Computed values

Pt2Se3Te [P1], neutral Pt vacancy (next to 4 Se and 2 Te), 36-atom cell, from the pure elements / r2SCAN+D3(BJ) / defect formation energy: 2.46 eV
W<sub>2</sub>Mo<sub>2</sub>GeSi<sub>7</sub> [P4mm], Ge<sub>Mo</sub><sup>×</sup> (next to 10 Si), vs. pure elements, 48 atoms/cell / SevenNet-0 (machine-learned potential) / defect formation energy: 2.50 eV
PdNi<sub>5</sub>Te<sub>8</sub> [F-43m] / DFT-PBEsol / computed band gap: 0.00 eV
LiBrF<sub>4</sub> [I-4], S<sub>Br</sub>, 25% S doping / rMS-RPBEl / net spin moment of the cell: 1 μB / largest spin moment on one atom: 0.423 μB
Co2Si3 [P-3m1], (0001) surface, 4.6 Å film / DFT-PBEsol / computed band gap: 0.00 eV
Sn2S3, sheet / hybrid DFT (HSE06) / ionization potential: 6.15 eV
BaSr5O6 [C2/m] / SevenNet-l3i5 (machine-learned potential) / volume: 18.4 Å³ per atom
HgBr<sub>2</sub> [P-3m1], Cu<sub>i</sub><sup>×</sup>, 27-atom host supercell, Br-rich regime / vdW-DF (remark: doubtful: it includes the strain energy of another functional's geometry) / defect formation energy: 1.46 eV
GaAlAsSb [Pmm2], (100) surface, 14.6 Å film / HISS / computed band gap: 1.27 eV
TaNb<sub>2</sub>Mn<sub>3</sub> [P4/mmm] / DFT-PBEsol / energy of formation: -0.19 eV per atom
Si [P2<sub>1</sub>/m] / HISS / computed widest gap near the Fermi level: 1.669 eV / computed gap between filled and empty levels: 1.669 eV [observed: Si (phase not stated): band gap = 1.1 eV (indirect, bulk)]
ScNbRuRh [F-43m] / r2SCAN-L / density of states within about 0.2 eV of the Fermi level: 0.839 states/eV per atom / mean Fermi velocity: 3.129 10⁵ m/s